Q: What does DFT (PBEsol) give for BiCdNi3S2 [R-3m]?
A: The room-temperature resistivity is 25.0 uOhm cm.

Task: estimate the r2SCAN meta-GGA result for HLaPdSi [P4/nmm].
Answer: room-temperature resistivity 32.4 uOhm cm

Task: estimate the r2SCAN meta-GGA result for Li2PPt [R-3m].
Answer: room-temperature resistivity 20.4 uOhm cm

Task: estimate the r2SCAN meta-GGA result for Be2H2Ni5 [I4/mmm].
Answer: room-temperature resistivity 6.5 uOhm cm

Q: What does DFT (PBEsol) give for Fe4SiTi3 [P4/mmm]?
A: The room-temperature resistivity is 16.1 uOhm cm.

Q: What does DFT (PBEsol) give for GeMgNi [P4/nmm]?
A: The room-temperature resistivity is 15.4 uOhm cm.

Q: What does r2SCAN meta-GGA give for SbTl2 [P-62m]?
A: The room-temperature resistivity is 154.9 uOhm cm.

Q: What does r2SCAN meta-GGA give for Ga3Zr [I4/mmm]?
A: The room-temperature resistivity is 13.8 uOhm cm.